Calculated properties

Task: estimate the DFT (LDA) result for U2N2Te(101) [I4/mmm] (7.3 Å film).
Answer: workfunction 2.42 eV

Q: What does DFT-PBEsol give for Mn6Co5Ge(010) [Cmmm] (12.1 Å film)?
A: The workfunction is 4.84 eV.

Task: estimate the HLE17 result for BaPdAg2(11-20) [R-3m] (6.9 Å film).
Answer: workfunction 3.59 eV

Task: estimate the DFT-PBEsol result for YbPb3(111) [Pm-3m] (11.1 Å film).
Answer: workfunction 3.70 eV

Task: estimate the DFT-PBEsol result for Ag3Cu(0001) [P63/mmc] (9.1 Å film).
Answer: workfunction 4.65 eV

Q: What does vdW-DF give for the (110) surface of WPt5Cu4 [P4/mmm] (3.9 Å film)?
A: The workfunction is 5.14 eV.

Q: What does MGGAC give for the (111) surface of Pd6Ag2B [Fm-3m] (18.5 Å film)?
A: The workfunction is 4.93 eV.

Task: estimate the DFT (r2SCAN) result for LaGa6(101) [P4/nbm] (7.1 Å film).
Answer: workfunction 4.21 eV

Task: estimate the hybrid DFT (HSE06) result for the (100) surface of SrCu4Ga4 [I4/m] (8.3 Å film).
Answer: workfunction 4.07 eV

Q: What does HSEsol give for the (10-10) surface of TiNi2Si6 [P-3m1] (6.4 Å film)?
A: The workfunction is 5.00 eV.

Q: What does DFT (r2SCAN) give for YRu4P2(001) [P42/mnm] (5.6 Å film)?
A: The workfunction is 4.34 eV.

Q: What does HSE06+D3(BJ) give for a 2D sheet of Hf3Te2 [I4/mmm] (2 layers)?
A: The workfunction is 4.02 eV.